Computed values

With HSE06, we obtain for Ti2Fe2Ir2SnAl [P-4m2] (-3% uniaxial strain along [110]) a net moment of 0.13 μB per atom.

With PBEsol+SOC, we obtain for WMn2Al [P4/mmm] (remark: doubtful) a net moment of 0.17 μB per atom.

Calculations on monoclinic Ti$_{2}$Si$_{2}$O$_{7}$ [C2/m] (uniaxial strain ∥ [010]: +2.25%) with HSE06 yield a net moment of 0.18 μB per atom.

With HSE06, we obtain for MnN2Se2 [P-3m1] (+3% biaxial strain in the (0001) plane, other dimensions held) a net moment of 0.60 μB per atom.

Calculations on hexagonal Y$_{2}$Co$_{6}$Al$_{3}$B [P$\bar{6}$m2] with MVS (remark: doubtful) yield a net moment of 0.30 μB per atom.

Calculations on tetragonal Co$_{4}$Si [I4/m] (ferromagnetically ordered) with r2SCAN yield a net moment of 1.28 μB per atom.

With PBEsol, we obtain for weberite-type Gd$_{3}$NbO$_{7}$ [C222$_{1}$] (shear strain of +4.5% between the [010] and [100] directions) a net moment of 1.91 μB per atom.

With PBEsol, we obtain for monoclinic Y$_{2}$FeC$_{2}$ [C2/m] a net moment of 0.12 μB per atom.

Calculations on cubic MoO$_{2}$ [Pa$\bar{3}$] (shear strain of +1.2% between the [001] and [110] directions) with r2SCAN yield a net moment of 0.67 μB per atom.

With r2SCAN, we obtain for tetragonal Mn$_{2}$FeGe [P4/mmm] (remark: doubtful: it relaxed to a cell whose proportions differ from the given one's by over 8%) a net moment of 2.06 μB per atom.

Calculations on hexagonal Co$_{5}$Al [P$\bar{6}$2m] (under 4 GPa pressure) with LDA yield a net moment of 1.00 μB per atom.

With WC, we obtain for CoPd4Al5 [P4/mmm] a net moment of 0.06 μB per atom.

With PBEsol, we obtain for cubic VReFe$_{4}$ [F$\bar{4}$3m] ((001)-plane biaxial strain: -2%) a net moment of 0.56 μB per atom.

Calculations on monoclinic CrPd$_{2}$ [P2$_{1}$/m] ((001)-plane biaxial strain: +2.4%) with r2SCAN yield a net moment of 0.00 μB per atom.

Calculations on hexagonal Mo$_{3}$Co$_{2}$Ni [P$\bar{6}$m2] with vdW-DF-cx (remark: doubtful: the run may have ended in a false, metastable or unconverged electronic or spin state) yield a net moment of 0.00 μB per atom.

With r2SCAN, we obtain for monoclinic HfV$_{2}$Te$_{4}$ [Cm] a net moment of 0.00 μB per atom.

With r2SCAN, we obtain for rhombohedral BaNiTe$_{2}$O$_{8}$ [R$\bar{3}$] (uud state) a net moment of 0.06 μB per atom.

Calculations on Ni3Mn3Ga2 [Pmmm] (on the lattice of Ni3Zn3Ga2) with PBEsol yield a net moment of 1.26 μB per atom.

Calculations on NbCo2 [P63/mmc] (+1.6% biaxial strain in the (0001) plane) with PBEsol+SOC yield a net moment of 0.33 μB per atom.

With r2SCAN, we obtain for orthorhombic NiV$_{2}$O$_{6}$ [Cmmm] a net moment of 0.22 μB per atom.

Calculations on orthorhombic La$_{2}$NiFeSi$_{4}$ [Amm2] with N12 yield a net moment of 0.09 μB per atom.

Calculations on YMn3Al3GaO12 [R-3] (spins 120° order) with AM05 yield a net moment of 0.00 μB per atom.

Calculations on trigonal V$_{3}$MnGa$_{2}$C$_{2}$ [P3m1] with optB88-vdW yield a net moment of 0.32 μB per atom.

Calculations on rhombohedral FeCl$_{2}$F$_{6}$ [R$\bar{3}$] (under 3 GPa pressure) with SCAN+rVV10 yield a net moment of 0.22 μB per atom.

With HSE06, we obtain for monoclinic Ca$_{2}$ScFe$_{3}$O$_{8}$ [Cm] a net moment of 1.07 μB per atom.

With v2-sregTM, we obtain for orthorhombic FeCo$_{3}$Pd$_{3}$ [Imm2] a net moment of 1.31 μB per atom.

Calculations on tetragonal TiCo$_{8}$ [I4/mmm] with mBEEF (remark: doubtful) yield a net moment of 1.34 μB per atom.

Calculations on tetragonal Ca$_{2}$FeTaO$_{6}$ [P4/mmm] with LDA yield a net moment of 0.34 μB per atom.

Calculations on TiReS4 [P-3m1] (at 4 GPa) with r2SCAN yield a net moment of 0.12 μB per atom.

Calculations on orthorhombic MnRu [Imma] (lattice parameters set to VRu values) with r2SCAN yield a net moment of 1.79 μB per atom.

With r2SCAN, we obtain for α-NiMoO4 [C2/m] a net moment of 0.33 μB per atom.

Calculations on hexagonal Ag2UF6 (silver uranium fluoride) [P-62m] with PBEsol+SOC yield a net moment of 0.18 μB per atom.